Relaxed structures from a DFT study of interstitial Mo in Mg3CdTe4 (P-43m)

They can include metastable forms and reference structures, such as a clean host or a free molecule. Learned potentials proposed many of the starting structures, and made any amorphous part.

A periodic cell (Cd6Mg18MoTe24, charge -1, atomic moments summing to 3.9 μB), relaxed in r2SCAN+rVV10 with forces of up to 0.12 eV/Å left:
49
Lattice="6.4584 -6.4584 6.4584 6.4584 -6.4584 -6.4584 6.4584 12.9167 0" pbc="T T T"
Cd 11.661 1.27 -5.357
Te 8.146 -4.893 -4.813
Te 11.272 4.846 -4.842
Te 11.244 -1.95 -4.744
Mg 9.88 0.073 -3.325
Mg 12.847 3.066 -3.312
Mg 9.719 -6.543 -3.227
Mg 12.959 -3.36 -3.151
Mg 6.555 -3.236 -3.25
Mg 6.487 3.198 -3.215
Mg 9.721 6.451 -3.199
Te 4.919 -4.83 -1.678
Te 8.198 -1.602 -1.718
Te 4.852 1.552 -1.686
Te 14.531 4.731 -1.704
Te 8.103 4.82 -1.671
Te 8.129 11.238 -1.651
Te 11.296 -4.943 -1.593
Te 14.537 -1.627 -1.636
Te 11.315 1.611 -1.483
Cd 6.531 -6.491 -0.055
Mg 16.149 -3.251 -0.058
Mg 3.367 -3.215 -0.06
Mg 9.711 -3.249 -0.058
Cd 6.536 -0.037 -0.059
Mg 3.247 3.105 -0.059
Mg 16.159 3.187 -0.058
Cd 12.941 -6.559 0.03
Cd 0.06 -0.057 0.026
Mg 9.674 3.269 0.005
Cd 12.95 -0.043 0.094
Mo 7.234 5.713 0.901
Te 11.288 -8.185 1.632
Te 14.522 -4.855 1.607
Te 8.139 -4.847 1.602
Te 11.286 -1.715 1.638
Te 4.916 -1.635 1.617
Te 8.1 1.61 1.604
Te 14.622 1.62 1.638
Te 11.335 4.852 1.596
Te 8.41 8.172 1.713
Mg 9.704 -6.514 3.189
Mg 6.511 -3.263 3.211
Mg 9.702 -0.024 3.172
Mg 12.941 3.223 3.166
Mg 9.793 6.415 3.29
Te 11.261 1.664 4.64
Te 8.145 -1.677 4.813
Te 4.927 -4.851 4.853

A periodic cell (Cd6Mg18MoTe24, charge +1, net moment 5 μB), relaxed in DD-RSH-CAM:
49
Lattice="6.4584 -6.4584 6.4584 6.4584 -6.4584 -6.4584 6.4584 12.9167 0" pbc="T T T"
Te 8.079 -4.789 -4.788
Te 11.295 -1.632 -4.814
Te 8.115 1.624 -4.835
Te 11.269 4.799 -4.812
Mg 6.409 -3.19 -3.186
Mg 9.704 0.009 -3.229
Mg 12.909 3.209 -3.228
Mg 9.684 6.458 -3.238
Mg 9.688 -6.482 -3.146
Te 8.113 -1.645 -1.653
Te 4.864 1.701 -1.707
Te 11.281 -4.809 -1.645
Te 14.539 -1.655 -1.647
Te 11.274 1.638 -1.633
Te 17.718 1.633 -1.645
Te 8.115 4.829 -1.625
Te 14.535 4.8 -1.632
Te 11.282 8.077 -1.639
Cd 12.917 -6.442 -0.008
Mg 9.705 -3.216 -0.003
Mg 16.131 -3.22 -0.023
Mo 3.292 0.007 -0.009
Cd 6.535 0.001 -0.013
Cd 12.929 -0.004 -0.031
Cd 19.284 -0.016 0.003
Mg 9.699 3.227 -0.003
Mg 16.127 3.22 0.005
Mg 3.25 3.312 -0.007
Cd 12.898 6.436 0.003
Cd 6.457 6.462 -0.018
Mg 9.687 9.601 0.014
Te 11.287 -8.102 1.61
Te 8.098 -4.822 1.607
Te 11.278 -1.619 1.623
Te 8.098 1.642 1.633
Te 14.552 1.626 1.634
Te 11.262 4.83 1.637
Te 8.085 8.08 1.645
Te 4.86 -1.696 1.689
Mg 9.703 -6.454 3.146
Mg 13.018 -3.135 3.132
Mg 9.704 0.013 3.216
Mg 6.46 3.224 3.215
Mg 12.857 3.179 3.171
Mg 9.659 6.431 3.234
Mg 6.544 -3.309 3.306
Te 8.105 -1.613 4.812
Te 11.271 1.638 4.826
Te 14.535 4.783 4.781
